DFT results

formula & symmetry & method & remark & highest Γ-point phonon frequency [cm^-1] \\
\hline
InLi & Fd$\bar{3}$m, #227 & WC & without LO-TO splitting & 290 \\